{"compound": "trigonal ordered SnS1.6Se0.4", "space_group": "No. 164", "system": "S-site Cl (Cl_{S}) (site 3 of 4), 1 out of 24", "method": "rVV10", "remark": "doubtful", "substitution energy [eV]": -0.47}